First-principles data

Task: estimate the ωB97M-V//ωB97X-D3(BJ) result for gaseous c-C4HF7 (name: heptafluorocyclobutane).
Answer: C 2p contribution to the orbital occupied by the extra electron in the strongly stretched anion 52 %, F 2p contribution to the orbital occupied by the extra electron in the strongly stretched anion 37 %, share of the extra electron's orbital in the much stretched anion that lies outside the free atoms' occupied shells 5 % and root-mean-square radius of the extra electron's orbital in the much stretched anion 1.7 Å

Q: What does ωB97M-V//ωB97X-D3(BJ) give for gaseous i-C3F7CN (name: heptafluoroisobutyronitrile)?
A: The C 2p contribution to the orbital occupied by the extra electron in the strongly stretched anion is 46 %, the F 2p contribution to the orbital occupied by the extra electron in the strongly stretched anion is 32 %, the N 2p contribution to the orbital occupied by the extra electron in the strongly stretched anion is 16 % and the root-mean-square radius of the extra electron's orbital in the much stretched anion is 1.7 Å.